Relaxed structures from a DFT study of the reaction TiF4* + H* → TiF3* + HF* on Al-terminated Al3Ti(110) precovered with 17.1 H per nm²

They can include metastable forms and reference structures, such as a clean host or a free molecule. Learned potentials proposed many of the starting structures, and made any amorphous part.

A slab (Al66H24Ti18), relaxed in rev-vdW-DF2 with the first 48 atoms held:
108
Lattice="10.842 0 0 -2.7105 12.9145 0 0 0 25" pbc="T T F"
Al 1.355 2.152 6
Al 4.066 2.152 6
Al 6.776 2.152 6
Al 9.487 2.152 6
Al -1.355 6.457 6
Al 1.355 6.457 6
Al 4.066 6.457 6
Al 6.776 6.457 6
Al -1.355 10.762 6
Al 1.355 10.762 6
Al 4.066 10.762 6
Al 6.776 10.762 6
Al 0 0 7.355
Ti 2.711 0 7.355
Al 5.421 0 7.355
Ti 8.132 0 7.355
Ti 0 4.305 7.355
Al 2.71 4.305 7.355
Ti 5.421 4.305 7.355
Al 8.132 4.305 7.355
Al 0 8.61 7.355
Ti 2.711 8.61 7.355
Al 5.421 8.61 7.355
Ti 8.131 8.61 7.355
Al 1.355 2.152 8.71
Al 4.066 2.152 8.71
Al 6.776 2.152 8.71
Al 9.487 2.152 8.71
Al -1.355 6.457 8.71
Al 1.355 6.457 8.71
Al 4.066 6.457 8.71
Al 6.776 6.457 8.71
Al -1.355 10.762 8.71
Al 1.355 10.762 8.71
Al 4.066 10.762 8.71
Al 6.776 10.762 8.71
Ti 0 0 10.066
Al 2.711 0 10.066
Ti 5.421 0 10.066
Al 8.132 0 10.066
Al 0 4.305 10.066
Ti 2.71 4.305 10.066
Al 5.421 4.305 10.066
Ti 8.132 4.305 10.066
Ti 0 8.61 10.066
Al 2.711 8.61 10.066
Ti 5.421 8.61 10.066
Al 8.131 8.61 10.066
Al 3.995 2.18 11.343
Al 6.755 2.136 11.356
Al 1.311 2.16 11.41
Al 9.435 2.175 11.401
Al 1.267 6.406 11.402
Al 4.107 6.411 11.378
Al 6.799 6.439 11.416
Al 9.447 6.487 11.406
Al -1.389 10.765 11.433
Al 4.051 10.752 11.447
Al 1.328 10.774 11.471
Al 6.762 10.77 11.472
H 2.659 6.846 12.542
Al 5.311 0.091 12.689
Al 8.116 4.215 12.693
Al -0.094 8.641 12.657
Al 5.306 8.584 12.694
Al 10.746 0.162 12.755
Ti 5.452 4.312 12.802
Ti 2.619 8.605 12.84
Ti 8.048 8.592 12.826
Ti 8.058 0.021 12.856
Al 2.739 4.214 12.934
Ti -0.037 4.354 12.884
Ti 2.64 0.04 12.96
H 5.599 2.537 13.097
H 9.355 4.955 13.893
H 1.17 8.099 13.917
H 6.601 8.137 13.939
H -1.544 12.209 13.851
H 3.843 12.477 13.887
Al 1.201 2.267 14.042
H 7.675 1.269 14.136
Al 4.045 2.146 14.085
Al 9.379 2.161 14.131
Al 6.649 6.292 14.201
Al 3.962 6.432 14.176
Al 9.329 6.754 14.231
Al 3.853 10.538 14.223
Al 1.15 10.806 14.181
Al 6.577 10.847 14.153
Al 1.264 6.279 14.269
Al -1.627 10.407 14.274
H 5.845 12.4 14.528
H 2.455 1.078 14.577
Al 6.726 2.79 14.565
H 5.63 4.296 14.638
H 0.472 4.707 14.605
H 8.496 8.721 14.608
H 2.963 9.034 14.562
H 0.483 12.339 14.572
H 5.249 10.233 15.239
H 2.55 11.21 15.231
H 5.383 1.915 15.341
H 7.965 6.079 15.331
H 5.285 6.8 15.314
H -0.153 6.901 15.322
H -0.188 10.205 15.275
H 7.924 11.12 15.309
H 8.166 2.88 15.517
